First-principles data

LDA run on monoclinic Hg2As3Br (C2/c), (110) surface, thickness t = 12.1 Å finished: electron affinity = 4.92 eV
WC run on GeSi2 (I41/amd), (110) surface, 5.5 Å film, hydrogen-capped (remark: doubtful: the cells may differ in a second way, such as a distortion that only some of them made, so their differences needn't come from the stated change) finished: electron affinity = 3.41 eV